Relaxed structures from a DFT study of Al on Cd's site at the perfect screw dislocation in CdTe (F-43m)

They can include metastable forms and reference structures, such as a clean host or a free molecule. Learned potentials proposed many of the starting structures, and made any amorphous part.

The defect in the dipole's cell (AlCd287Te288, charge +1), relaxed in r2SCAN:
576
Lattice="24.4714 -22.6404 2.3182 23.7863 22.6404 -2.3204 0 0 18.5481" pbc="T T T"
Cd 33.033 11.844 -0.911
Cd 30.337 8.074 -0.788
Cd 16.943 11.695 -0.832
Te 16.96 14.536 -0.785
Te 27.67 7.108 -0.653
Te 22.305 10.816 -0.656
Te 30.35 10.907 -0.727
Cd 22.295 7.977 -0.645
Cd 24.974 11.787 -0.624
Te 24.969 14.622 -0.482
Cd 19.623 15.502 -0.536
Cd 27.638 15.593 -0.531
Te 27.579 18.423 -0.254
Te 19.583 18.329 -0.222
Cd 22.24 19.327 -0.173
Te 2.289 -0.47 0.208
Te 42.614 -0.537 0.309
Cd 4.947 0.508 0.269
Cd 45.266 0.461 0.26
Cd 30.588 -3.203 0.392
Cd 14.46 -3.313 0.484
Te 10.303 -0.445 0.504
Te 4.898 3.333 0.543
Cd 39.761 4.17 0.773
Cd 7.563 4.28 0.75
Te 7.558 7.115 0.81
Te 36.454 -4.224 0.911
Cd 37.112 0.316 0.866
Te 37.095 3.162 1.038
Te 39.735 7.005 0.963
Cd 36.173 -7.044 1.084
Cd 10.242 8.003 1.091
Cd 34.379 8.032 1.231
Cd 12.921 11.698 1.197
Te 12.943 3.241 1.297
Cd 11.92 -6.97 1.399
Cd 12.924 0.405 1.402
Te 15.605 7.013 1.358
Te 34.371 10.869 1.381
Cd 15.626 4.171 1.542
Te 31.691 7.136 1.515
Te 18.285 10.789 1.507
Te 9.248 -7.957 1.6
Cd 31.673 4.309 1.568
Cd 18.281 7.949 1.562
Cd 28.995 11.831 1.605
Te 11.936 -4.136 1.72
Te 20.985 3.253 1.744
Te 23.648 7.06 1.68
Cd 26.315 8.03 1.666
Te 26.324 10.866 1.689
Cd 20.959 11.735 1.662
Al 38.801 -3.463 1.831
Te 34.486 -0.484 1.808
Te 29.018 3.339 1.771
Cd 23.649 4.225 1.808
Te 20.955 14.572 1.782
Te 28.993 14.666 1.769
Cd 23.621 15.548 1.847
Te 18.354 -0.568 1.864
Cd 6.458 -3.237 1.965
Cd 21.01 0.421 1.993
Cd 29.04 0.515 2.039
Te 26.396 -0.477 2.092
Te 23.567 18.376 2.13
Cd 26.229 19.358 2.092
Te 23.895 -4.265 2.503
Cd 18.527 -3.352 2.53
Cd 26.553 -3.289 2.539
Te 46.538 -0.506 2.587
Te 6.288 -0.448 2.572
Cd 0.943 0.473 2.55
Te 32.033 -4.182 2.687
Cd 41.197 0.266 2.653
Cd 24.02 -18.398 2.821
Cd 23.955 -7.093 2.79
Te 15.874 -4.305 2.809
Cd 34.701 -3.21 2.826
Te 38.661 -1.004 2.773
Cd 8.935 0.527 2.828
Te 21.349 -19.364 2.883
Te 21.291 -8.063 2.858
Te 29.355 -7.971 2.871
Cd 43.736 4.151 2.901
Te 24.003 -15.568 2.956
Cd 26.675 -14.605 2.971
Te 26.679 -11.768 2.951
Cd 21.297 -10.898 2.979
Cd 29.351 -10.813 3.038
Cd 32.029 -7.032 3.014
Te 41.076 3.121 3.044
Cd 18.628 -14.688 3.078
Te 18.625 -11.853 3.142
Cd 15.924 -7.125 3.103
Te 8.918 3.35 3.081
Te 34.701 -11.794 3.265
Cd 35.688 4.201 3.327
Cd 38.394 7.994 3.299
Te 37.409 -8.104 3.421
Te 11.589 7.046 3.435
Cd 13.258 -10.821 3.496
Te 35.718 7.043 3.518
Te 14.272 10.79 3.542
Cd 11.593 4.203 3.583
Te 13.256 -7.983 3.673
Cd 14.274 7.95 3.669
Cd 33.031 11.845 3.719
Te 14.311 -0.662 3.848
Cd 30.337 8.069 3.844
Cd 16.945 11.716 3.821
Cd 40.076 -7.251 3.853
Cd 7.884 -7.028 3.944
Te 16.957 3.203 3.889
Te 33.033 3.349 3.872
Te 19.625 7.015 3.895
Te 30.351 10.903 3.907
Te 16.945 14.557 3.888
Cd 19.623 4.174 4.044
Te 27.669 7.106 3.981
Cd 22.294 7.978 3.993
Te 22.303 10.817 3.984
Cd 24.973 11.786 4.013
Te 40.003 -4.397 4.051
Cd 16.954 0.355 4.135
Cd 33.041 0.533 4.052
Te 25.005 3.297 4.136
Cd 27.664 4.274 4.085
Cd 19.616 15.503 4.103
Cd 27.635 15.592 4.104
Te 7.819 -4.19 4.246
Cd 10.465 -3.184 4.167
Te 24.966 14.621 4.156
Te 22.379 -0.514 4.34
Cd 42.67 -3.347 4.391
Te 30.406 -0.459 4.359
Cd 25.034 0.468 4.386
Te 19.531 18.332 4.382
Te 27.58 18.421 4.388
Cd 22.198 19.314 4.453
Cd 22.535 -3.323 4.799
Te 2.29 -0.472 4.847
Te 19.881 -4.304 4.861
Te 27.942 -4.224 4.871
Cd 45.152 0.411 4.931
Cd 4.947 0.51 4.907
Cd 30.61 -3.253 4.955
Te 42.478 -0.572 5.032
Te 25.359 -19.341 5.129
Te 25.312 -8.022 5.117
Cd 14.458 -3.313 5.119
Te 10.304 -0.446 5.142
Cd 28.026 -18.371 5.184
Cd 19.94 -7.127 5.172
Cd 27.979 -7.056 5.169
Te 4.9 3.335 5.181
Te 28.017 -15.537 5.293
Cd 22.634 -14.67 5.28
Te 22.645 -11.831 5.294
Cd 25.315 -10.86 5.263
Te 36.046 -4.168 5.337
Te 19.963 -15.647 5.381
Cd 30.689 -14.584 5.435
Te 30.696 -11.745 5.373
Te 17.274 -8.074 5.413
Te 33.377 -7.966 5.372
Cd 39.813 4.177 5.395
Cd 7.565 4.285 5.388
Te 7.565 7.12 5.447
Cd 17.277 -10.907 5.469
Cd 33.377 -10.813 5.561
Cd 36.051 -7.011 5.642
Te 39.737 7.017 5.591
Te 37.043 3.428 5.71
Cd 10.249 8.016 5.728
Te 14.596 -11.81 5.785
Cd 12.917 11.787 5.813
Te 12.945 3.239 5.936
Cd 34.37 8.036 5.854
Cd 11.921 -6.97 6.034
Cd 12.926 0.403 6.041
Te 15.613 7.006 6.012
Te 34.368 10.875 6.011
Te 31.691 7.123 6.144
Te 9.248 -7.957 6.234
Cd 15.63 4.165 6.188
Cd 31.674 4.293 6.209
Cd 18.286 7.952 6.204
Te 18.288 10.793 6.153
Cd 28.995 11.835 6.236
Cd 36.639 0.786 6.318
Te 23.649 7.06 6.316
Cd 26.316 8.03 6.302
Te 26.327 10.865 6.324
Cd 20.96 11.742 6.303
Te 11.935 -4.136 6.355
Cd 38.55 -3.316 6.418
Te 20.983 3.254 6.381
Te 29.017 3.33 6.403
Cd 23.648 4.225 6.441
Te 20.95 14.58 6.424
Te 28.995 14.668 6.403
Te 18.352 -0.567 6.499
Te 34.21 -0.517 6.504
Cd 23.618 15.549 6.486
Cd 6.458 -3.237 6.603
Cd 21.007 0.421 6.627
Te 26.394 -0.477 6.72
Cd 29.045 0.505 6.656
Cd 26.212 19.355 6.726
Te 23.545 18.378 6.757
Te 23.896 -4.266 7.131
Cd 18.523 -3.352 7.16
Cd 26.556 -3.289 7.155
Te 46.524 -0.517 7.217
Te 6.29 -0.447 7.208
Cd 0.93 0.466 7.18
Te 31.932 -4.203 7.35
Cd 23.954 -7.093 7.423
Te 15.872 -4.305 7.444
Cd 41.089 0.386 7.395
Te 21.326 -19.399 7.517
Cd 23.997 -18.423 7.455
Te 21.29 -8.062 7.492
Te 29.327 -7.989 7.511
Cd 34.592 -3.258 7.54
Cd 8.935 0.531 7.464
Te 23.989 -15.588 7.592
Cd 26.66 -14.622 7.608
Te 26.664 -11.784 7.588
Cd 21.3 -10.896 7.613
Cd 18.629 -14.678 7.708
Cd 29.335 -10.828 7.676
Cd 15.924 -7.124 7.738
Cd 31.999 -7.046 7.658
Te 41.094 3.215 7.704
Te 8.921 3.354 7.718
Te 18.627 -11.845 7.776
Te 38.451 -0.677 7.767
Te 34.712 -11.779 7.904
Cd 38.409 8.011 7.937
Te 37.392 -8.008 7.987
Cd 13.257 -10.818 8.129
Cd 35.668 4.342 8.084
Te 11.592 7.054 8.071
Cd 11.596 4.209 8.219
Te 35.704 7.151 8.189
Te 14.259 10.831 8.158
Te 13.256 -7.98 8.308
Cd 14.269 7.987 8.298
Cd 33.034 11.849 8.354
Cd 40.053 -7.117 8.502
Te 14.316 -0.661 8.487
Te 16.964 3.201 8.532
Te 33.024 3.371 8.526
Te 19.63 7.017 8.536
Cd 30.337 8.08 8.467
Te 30.353 10.912 8.539
Cd 16.935 11.744 8.452
Te 16.926 14.586 8.513
Cd 7.887 -7.026 8.578
Te 27.672 7.105 8.614
Cd 22.3 7.978 8.632
Te 22.309 10.817 8.621
Te 40.007 -4.281 8.727
Cd 19.63 4.176 8.685
Cd 27.661 4.272 8.716
Cd 24.978 11.786 8.65
Cd 19.6 15.517 8.74
Cd 27.639 15.592 8.741
Cd 10.47 -3.181 8.804
Cd 16.96 0.353 8.776
Cd 32.938 0.552 8.816
Te 25.002 3.297 8.769
Te 24.97 14.621 8.79
Te 7.825 -4.188 8.882
Cd 42.675 -3.345 9.035
Te 22.377 -0.514 8.972
Te 30.326 -0.458 9.03
Cd 25.031 0.469 9.014
Te 19.529 18.345 9.032
Te 27.58 18.422 9.015
Cd 22.197 19.319 9.094
Cd 22.524 -3.324 9.42
Te 19.872 -4.304 9.493
Te 27.891 -4.234 9.512
Te 2.284 -0.473 9.477
Cd 4.942 0.508 9.541
Cd 30.545 -3.248 9.615
Cd 45.163 0.426 9.56
Te 42.495 -0.555 9.658
Te 25.352 -19.346 9.763
Cd 28.019 -18.376 9.819
Te 25.298 -8.028 9.756
Cd 19.943 -7.127 9.807
Cd 27.962 -7.063 9.809
Cd 14.463 -3.311 9.758
Te 10.309 -0.441 9.776
Te 4.898 3.334 9.816
Cd 19.989 -18.459 9.858
Te 28.014 -15.541 9.929
Cd 22.641 -14.663 9.917
Te 22.643 -11.826 9.931
Cd 25.313 -10.863 9.901
Te 36.094 -4.175 9.913
Te 19.968 -15.624 10.016
Te 30.691 -11.749 10.009
Te 17.276 -8.067 10.049
Te 33.368 -7.969 10.007
Cd 39.749 4.201 10.047
Cd 7.563 4.286 10.024
Cd 30.686 -14.588 10.071
Cd 17.283 -10.898 10.105
Te 7.565 7.121 10.084
Cd 33.37 -10.816 10.197
Cd 37.03 0.438 10.231
Te 39.733 7.035 10.235
Cd 36.041 -7.019 10.258
Te 37.059 3.27 10.298
Te 14.601 -11.793 10.419
Cd 10.25 8.017 10.364
Cd 12.915 11.805 10.446
Cd 34.356 8.084 10.541
Te 12.947 3.246 10.572
Te 15.609 7.022 10.638
Cd 11.923 -6.967 10.67
Cd 12.929 0.409 10.677
Te 34.367 10.913 10.665
Cd 15.629 4.179 10.82
Cd 31.648 4.344 10.828
Te 31.677 7.166 10.785
Cd 18.283 7.966 10.836
Te 18.282 10.808 10.78
Te 9.25 -7.952 10.87
Cd 26.324 8.028 10.938
Cd 20.959 11.746 10.934
Cd 29.002 11.83 10.877
Te 11.939 -4.132 10.993
Te 20.992 3.25 11.019
Te 29.004 3.349 11.045
Te 23.657 7.057 10.954
Te 26.332 10.865 10.961
Te 20.951 14.583 11.05
Te 28.997 14.666 11.041
Cd 38.633 -3.34 11.107
Te 18.359 -0.568 11.14
Te 34.403 -0.425 11.08
Cd 23.657 4.222 11.084
Cd 23.62 15.55 11.117
Cd 6.459 -3.237 11.236
Cd 21.017 0.417 11.269
Cd 28.996 0.527 11.323
Te 26.36 -0.473 11.369
Te 23.561 18.379 11.386
Cd 26.226 19.358 11.358
Te 23.852 -4.275 11.767
Cd 18.533 -3.352 11.803
Cd 26.496 -3.285 11.777
Te 46.531 -0.51 11.847
Te 6.295 -0.446 11.838
Cd 0.936 0.47 11.814
Te 31.923 -4.189 11.976
Cd 34.561 -3.173 12.007
Cd 41.129 0.385 12.025
Cd 24.008 -18.416 12.096
Te 21.284 -8.065 12.132
Te 29.327 -7.984 12.147
Cd 23.948 -7.1 12.065
Te 15.878 -4.3 12.084
Cd 8.941 0.533 12.098
Te 21.338 -19.386 12.159
Te 23.995 -15.582 12.229
Cd 26.666 -14.618 12.246
Te 26.668 -11.78 12.226
Cd 21.297 -10.897 12.252
Cd 29.339 -10.824 12.314
Cd 31.996 -7.034 12.288
Te 38.488 -0.667 12.328
Te 41.092 3.22 12.327
Cd 18.63 -14.678 12.35
Te 18.624 -11.844 12.414
Cd 15.929 -7.119 12.377
Te 8.922 3.357 12.353
Te 34.714 -11.778 12.537
Te 37.381 -7.988 12.622
Cd 38.399 8.016 12.58
Cd 35.714 4.254 12.656
Te 11.593 7.06 12.709
Cd 13.264 -10.808 12.768
Te 35.718 7.088 12.807
Te 14.262 10.837 12.787
Te 13.259 -7.971 12.946
Cd 11.596 4.214 12.855
Cd 14.27 7.991 12.931
Cd 33.031 11.856 13.015
Te 14.314 -0.66 13.123
Te 33.023 3.435 13.128
Cd 30.338 8.077 13.131
Cd 16.94 11.745 13.091
Cd 40.054 -7.133 13.152
Cd 7.889 -7.028 13.217
Te 16.962 3.203 13.162
Te 19.632 7.014 13.16
Te 30.352 10.911 13.187
Te 16.937 14.588 13.163
Cd 32.99 0.633 13.333
Cd 19.629 4.173 13.316
Te 27.671 7.112 13.261
Cd 22.3 7.98 13.264
Te 22.308 10.819 13.252
Cd 24.978 11.786 13.284
Cd 10.469 -3.183 13.441
Cd 16.958 0.355 13.41
Te 25.009 3.298 13.417
Cd 27.668 4.28 13.369
Te 24.97 14.623 13.424
Cd 19.617 15.509 13.375
Cd 27.64 15.592 13.376
Te 39.989 -4.305 13.474
Te 7.822 -4.189 13.518
Te 22.378 -0.514 13.622
Te 30.384 -0.434 13.633
Cd 42.658 -3.348 13.685
Cd 25.031 0.47 13.681
Te 19.56 18.339 13.658
Te 27.581 18.422 13.654
Cd 22.225 19.32 13.725
Te 19.879 -4.302 14.14
Te 27.825 -4.242 14.13
Cd 22.534 -3.322 14.083
Te 2.303 -0.469 14.103
Cd 30.444 -3.237 14.189
Cd 45.181 0.433 14.193
Cd 4.958 0.514 14.174
Te 42.518 -0.557 14.291
Te 25.359 -19.343 14.403
Te 25.302 -8.027 14.397
Cd 19.942 -7.125 14.448
Cd 14.463 -3.311 14.395
Te 10.305 -0.444 14.413
Cd 19.981 -18.454 14.494
Cd 28.025 -18.373 14.457
Cd 25.314 -10.862 14.539
Cd 27.971 -7.07 14.452
Te 36.088 -4.137 14.476
Te 4.905 3.339 14.453
Te 28.018 -15.538 14.567
Cd 22.646 -14.66 14.555
Te 22.645 -11.824 14.569
Te 30.695 -11.743 14.649
Te 33.373 -7.971 14.63
Te 19.973 -15.62 14.655
Cd 30.69 -14.583 14.708
Cd 17.283 -10.899 14.745
Te 17.276 -8.067 14.689
Cd 37.127 0.443 14.7
Cd 39.764 4.204 14.677
Cd 7.569 4.292 14.662
Te 7.57 7.128 14.72
Cd 33.378 -10.823 14.833
Cd 36.024 -6.981 14.89
Te 37.078 3.269 14.923
Te 39.739 7.038 14.871
Cd 10.254 8.027 15.003
Te 14.599 -11.79 15.06
Cd 12.925 11.817 15.074
Te 12.945 3.242 15.207
Cd 34.381 8.029 15.164
Cd 11.924 -6.967 15.311
Cd 12.926 0.406 15.313
Te 15.61 7.014 15.267
Te 34.373 10.869 15.301
Te 31.692 7.137 15.434
Te 18.293 10.785 15.405
Te 9.249 -7.947 15.515
Cd 15.628 4.172 15.453
Cd 31.686 4.307 15.497
Cd 18.287 7.946 15.466
Cd 28.995 11.835 15.518
Te 11.938 -4.132 15.63
Te 23.649 7.061 15.591
Cd 26.315 8.033 15.58
Te 26.325 10.868 15.6
Cd 20.963 11.74 15.57
Te 34.421 -0.188 15.658
Te 20.986 3.253 15.655
Te 29.026 3.345 15.688
Cd 23.65 4.226 15.72
Te 20.96 14.578 15.688
Te 28.993 14.669 15.68
Cd 38.576 -3.267 15.796
Te 18.353 -0.569 15.777
Cd 23.627 15.551 15.755
Cd 6.459 -3.237 15.873
Cd 34.093 -2.921 15.912
Cd 21.007 0.421 15.91
Cd 29.054 0.522 15.945
Te 26.407 -0.47 16.012
Te 23.562 18.379 16.031
Cd 26.226 19.359 15.997
Te 23.89 -4.261 16.421
Cd 18.527 -3.353 16.443
Cd 0.973 0.48 16.443
Cd 26.547 -3.28 16.464
Te 46.574 -0.506 16.463
Te 6.289 -0.447 16.48
Te 31.776 -4.227 16.565
Cd 41.127 0.376 16.64
Cd 24.01 -18.412 16.733
Cd 23.954 -7.089 16.704
Te 15.874 -4.305 16.722
Cd 8.935 0.529 16.737
Te 21.339 -19.382 16.793
Te 21.291 -8.058 16.77
Te 29.346 -7.978 16.791
Te 23.999 -15.578 16.867
Cd 26.67 -14.614 16.884
Te 26.672 -11.776 16.864
Cd 21.302 -10.891 16.891
Cd 32.042 -7.083 16.94
Te 38.467 -0.625 16.904
Cd 18.634 -14.672 16.988
Cd 29.342 -10.819 16.955
Cd 15.925 -7.125 17.017
Te 41.094 3.213 16.962
Te 8.92 3.352 16.99
Te 18.629 -11.839 17.053
Te 34.722 -11.765 17.178
Te 37.387 -7.971 17.248
Cd 38.399 7.995 17.22
Cd 35.744 4.192 17.317
Te 11.59 7.051 17.344
Cd 13.259 -10.818 17.411
Te 35.728 7.036 17.448
Te 14.257 10.819 17.416
Cd 11.595 4.207 17.492
Te 13.256 -7.98 17.586
Cd 14.269 7.976 17.56
Cd 40.051 -7.133 17.798
Te 14.311 -0.663 17.76
Te 16.959 3.202 17.799
Te 33.054 3.367 17.803
Te 19.625 7.014 17.803
Cd 7.885 -7.023 17.859
Cd 16.954 0.354 18.048
Te 25.005 3.299 18.049
Cd 19.625 4.174 17.955
Cd 27.665 4.276 17.999
Te 40.089 -4.263 18.148
Cd 10.469 -3.183 18.078
Cd 33.048 0.552 18.109
Te 7.821 -4.186 18.157
Cd 42.784 -3.322 18.332
Te 22.383 -0.512 18.254
Te 30.413 -0.435 18.288
Cd 25.039 0.471 18.303
Cd 22.534 -3.321 18.718
Te 19.88 -4.303 18.776
Te 27.934 -4.215 18.8
Te 25.367 -19.334 19.039
Te 25.315 -8.015 19.031
Cd 19.981 -18.457 19.13
Cd 28.033 -18.362 19.093
Cd 19.941 -7.127 19.086
Cd 27.981 -7.048 19.089
Te 28.028 -15.527 19.204
Cd 22.646 -14.655 19.191
Te 22.651 -11.818 19.206
Cd 25.32 -10.851 19.176
Te 19.975 -15.62 19.292
Cd 30.7 -14.569 19.345
Te 30.716 -11.727 19.283
Te 17.275 -8.073 19.327
Te 33.453 -7.923 19.291
Cd 17.279 -10.906 19.384
Cd 33.394 -10.776 19.47
Te 14.598 -11.808 19.699
